{"compound": "a-GaZnO (Ga:Zn = 5:1)", "system": "O atom (neighbours Ga at 1.88 Å (which has 5 O), Ga at 2.01 Å (5 O), Zn at 2.02 Å (4 O), Zn at 2.30 Å (4 O)), defect-free quenched configuration #5, spectral broadening 1 eV, measured ZnO peak used as the energy calibration standard", "method": "r2SCAN with half a core hole", "remark": "such values missed their lab check; a learned potential made the glass", "onset of the O K-edge absorption (where the cross-section reaches 0.25 Mb) [eV]": 532.45, "centroid of the O K-edge absorption (over 528 to 548 eV) [eV]": 539.00, "peak energy of the O K-edge absorption (1st of 3 peaks) [eV]": 534.3, "peak energy of the O K-edge absorption (2nd of 3 peaks) [eV]": 538.7, "peak energy of the O K-edge absorption (3rd of 3 peaks) [eV]": 541.5}
{"compound": "BN", "space_group": "P63mc, #186", "system": "cleavage fracture on (10-10) planes, WZ, layer spacing at cut 1.47 Å, both faces B–N terminated", "method": "DFT-r2SCAN", "density of broken bonds [per nm²]": 18.7, "longitudinal elastic stiffness along the plane's normal [GPa]": 973}
{"compound": "the reaction Ru(cymene)(tmm)* → Ru(cyclo[C(CH(CH3)2)CHCHC(CH2)CHCH])(tmm)* + H* on Ru(0001) precovered with 7.5 NH per nm²", "system": "1.59 nm² cell, cymene: p-cymene, tmm: trimethylenemethane", "method": "harmonic transition-state theory on RPBE//rev-vdW-DF2", "remark": "the layer has a lower arrangement that the search missed; may be too fast, as any rise to the separated fragments isn't counted; the reactant is unbound in this method, so this means little", "log10 of the forward rate constant in s⁻¹ (200 °C)": -13.0, "log10 of the forward rate constant in s⁻¹ (300 °C)": -8.6, "log10 of the forward rate constant in s⁻¹ (400 °C)": -5.5}
{"compound": "the gas-phase protolysis BBr3 + PH3 → BBr2PH2 + HBr", "method": "r2SCAN-D4//ωB97X-D3(BJ)", "reaction enthalpy at 298 K [kJ/mol]": 42.7}